Computed values

r2SCAN+U shifted to the HSE06 gap run on NiZrF₆ in Fm3̄m, No. 225 finished: onset of direct absorption at 10 per μm = 7.24 eV, direct absorption at 589 nm = 0.00 per μm, efficiency of an ideal solar cell 0.5 μm thick by direct absorption = 0.0 %
r2SCAN meta-GGA run on Y₂Co in Pnma, No. 62 finished: mean Bader charge (Y) = 1.19 e, mean Bader charge (Co) = -2.39 e
r2SCAN meta-GGA run on NiCu₅Au₆ in Immm, No. 71 finished: reflectance (450 nm) = 54 %, reflectance (550 nm) = 65 %, reflectance (633 nm) = 70 %, reflectance (650 nm) = 72 %
r2SCAN meta-GGA run on Sr₆La₃Cu₃Ti₃O₂₀ in Cm, No. 8 finished: hole mass (along b) = 0.43 m_e, hole mass (along c) = 0.96 m_e